First-principles data

Within ωB97X-D3(BJ), the transition state of the gas-phase protolysis Ti(N(CH3)2)2Cl2 + HI → Ti(N(CH3)2)Cl2I + HN(CH3)2 (on the singlet surface) is found to have a length of the breaking Ti–N bond of 1.91 Å, a Ti–N Mayer BO (bond being broken) of 0.90, a length of the breaking H–I bond of 1.74 Å, a H–I Mayer BO (bond being broken) of 0.79, a r(Ti–I) for the bond being formed of 4.23 Å and a Mayer bond order of the developing titanium–iodine bond of 0.07.

Within ωB97X-D3(BJ), the transition state of the gas-phase protolysis Ti(N(CH3)2)3Cp + HI → Ti(N(CH3)2)2CpI + HN(CH3)2 (reaction step 2 of 2 on the singlet potential energy surface) is found to have a Ti–N separation for the bond that undergoes scission in the reaction of 2.99 Å, a Ti-N MBO (bond broken on reaction) of 0.13, a H–I separation for the bond that undergoes scission in the reaction of 2.54 Å, a H-I MBO (bond broken on reaction) of 0.07, a r_Ti–I (bond formed during the reaction) of 2.78 Å and a Ti–I Mayer BO (bond made in the reaction) of 0.86.